the gas-phase reaction SeMe(vinyl) → SeMe + vinyl by ωB97M(2)//PBE0-D3(BJ) (remark: not checked against measurements) → bond dissociation enthalpy at 298 K 314.0 kJ/mol
gas-phase reaction Co(MeCp)(C2H4)2 → Co(C2H4)2 + MeCp by ωB97M(2)//PBE0-D3(BJ) (remark: not checked against measurements; far from the other functionals) → bond dissociation enthalpy at 298 K 409.8 kJ/mol
gas-phase reaction CuCl(NCMe) → CuCl + MeCN, NCMe: acetonitrile by CCSD(T)//PBE0-D3(BJ) → bond dissociation enthalpy at 298 K 186.2 kJ/mol
the gas-phase reaction MoF5(NHtBu) → MoF5 + NHtBu by ωB97M-V//PBE0-D3(BJ) (remark: not checked against measurements; unsure, as CCSD(T) disagrees) → bond dissociation enthalpy at 298 K 194.0 kJ/mol, Gibbs energy of reaction at 298 K and 1 bar 131 kJ/mol, Gibbs energy of reaction at 500 K and 1 bar 87 kJ/mol, Gibbs energy of reaction at 700 K and 1 bar 44 kJ/mol
gas-phase reaction SnH2I2 → SnHI2 + H by ωB97M(2)//PBE0-D3(BJ) → bond dissociation enthalpy at 298 K 291.7 kJ/mol
the gas-phase reaction B(NMe2)2(OiPr) → B(NMe2)2 + OiPr by r2SCAN-D4//PBE0-D3(BJ) (remark: not checked against measurements) → bond dissociation enthalpy at 298 K 499.5 kJ/mol
gas-phase reaction In(tfac) → In + tfac, tfac: trifluoroacetylacetonato by ωB97M(2)//PBE0-D3(BJ) (remark: not checked against measurements; spin-orbit coupling is treated only roughly) → bond dissociation enthalpy at 298 K 392.1 kJ/mol
gas-phase reaction AuCl(NMe3) → AuCl + NMe3 by ωB97M(2)//PBE0-D3(BJ) (remark: this method missed its lab check) → bond dissociation enthalpy at 298 K 214.7 kJ/mol